Calculated properties

Calculations on BaCaRh6Ge4 (P6/mmm, #191) with optB88-vdW (remark: doubtful: the cell and its end members may not have kept one structure) yield an E_mix (ref. BaRh3Ge2 and CaRh3Ge2, both P6/mmm) of 12.51 meV atom⁻¹.